{"compound": "yttrium indium selenide YInSe2", "space_group": "R-3m", "method": "SevenNet-l3i5 (machine-learned potential)", "lowest optical phonon frequency at Γ (imaginary shown as negative) [cm⁻¹]": 33.59}
{"compound": "Sr3CaH8", "space_group": "I4/mmm", "method": "DFT (r2SCAN)", "lowest optical phonon frequency at Γ (imaginary shown as negative) [cm⁻¹]": 118.2}